DFT results

cubic Fr₂ScInCl₆ (space group Fm3̄m, cubic) / MS0 (remark: doubtful: it includes the strain energy of another functional's geometry) / formation energy: -1.99 eV/atom
orthorhombic Cs₂Zn₃Cd₅P₂As₄ (space group Fmm2, orthorhombic) / N12 / formation energy: -0.18 eV/atom
monoclinic NbW₅CN₅ (space group Pm, monoclinic) / DFT (r2SCAN) / formation energy: -0.39 eV/atom
rhombohedral Cr₈Ru₅ (space group R3̄m, rhombohedral) / mBEEF (remark: doubtful: it includes the strain energy of another functional's geometry) / formation energy: 0.29 eV/atom
monoclinic Sc₅SiSe₅ (space group C2/m, monoclinic) / MACE-MPA-0 (machine-learned potential) / formation energy: -1.53 eV/atom
orthorhombic MnB₄ (space group Pnnm, orthorhombic) / SevenNet-0 (machine-learned potential) / formation energy: -0.33 eV/atom
RuRh3 (space group P63/mmc) / r2SCAN+rVV10 (remark: doubtful: it includes the strain energy of another functional's geometry) / formation energy: 0.05 eV/atom
PdCuGa (space group I4mm) / DFT (PBEsol) / formation energy: -0.36 eV/atom
Fe4Ge (space group I4/m) / SevenNet-l3i5 (machine-learned potential) (remark: doubtful: it relaxed to a cell whose proportions differ from the given one's by over 8%) / formation energy: -0.13 eV/atom
Bi2PoSe2 (space group R3m) / vdW-DF-C09 / formation energy: -0.35 eV/atom
monoclinic HfSnS₂Te₂ (space group P2/m, monoclinic), isolated sheet, number of layers: 1 / r2SCAN+D3(BJ) / formation energy: -0.72 eV/atom
trigonal In₆N₃PAs₂ (space group P31m, trigonal) / DFT (PBEsol) / formation energy: 0.10 eV/atom